CdHg₃S₃Se (Amm2, no. 38) by PET-MAD-S 1.6 (machine-learned potential) -> bulk modulus B0 52 GPa
Ru₅Au (P4/mmm, no. 123) by HSE -> bulk modulus B0 291 GPa
Co₂Pd₂Mn (I4mm, no. 107) by GGA-PBEsol -> bulk modulus B0 185 GPa
Pb2LaBiO6 (C2/m) by SOGGA -> bulk modulus B0 85 GPa